- C5H5NO3S (space group P21/c, No. 14), P = 4 GPa: vdW-DF-C09 computed direct gap Eg,dir 2.669 eV
- ordered PbGeS0.5Se1.5 (space group Cmmm, No. 65): TASK computed direct gap Eg,dir 0.298 eV
- ordered ZnSe0.5S0.25Te0.25 (space group I-42m, No. 121): PBEsol+D3(BJ) computed direct gap Eg,dir 1.224 eV
- CdSbO2F (space group P21/m, No. 11), -2% [010] uniaxial strain: HSE06+D3 computed direct gap Eg,dir 3.164 eV, mh* (harmonic average over directions) 0.790 m₀, E_strain 1.949 meV/atom, uniaxial stress σ (positive in tension) -1.925 GPa
- Cs2WO3 (space group P-62c): HSEsol computed direct gap Eg,dir 3.473 eV
- Bi2SbAsS6Se2 (space group P1, No. 1), in the In2SbAsS6Se2 lattice: TASK computed direct gap Eg,dir 2.379 eV
- antimony selenide (space group P-3m1, No. 164): r²SCAN0 computed direct gap Eg,dir 1.096 eV [lab value: Sb2Se3 (orthorhombic, Pnma): smallest direct gap 1.17 eV (298 K)]
- CdPbS2 (space group I-42d, No. 122): r²SCANh computed direct gap Eg,dir 2.593 eV
- CaZrSeO6 (space group P312), on the lattice of CaZrTeO6: HSE06 computed direct gap Eg,dir 3.761 eV
- SrSb2O4 (space group R-3m, No. 166): HSE06+D3 computed direct gap Eg,dir 3.499 eV
- Cr2PbSrO8 (space group I-4m2, No. 119): r2SCAN computed direct gap Eg,dir 2.889 eV
- Ba4SbBr5 (space group C2/m, No. 12): DD-RSH-CAM+SOC computed direct gap Eg,dir 3.061 eV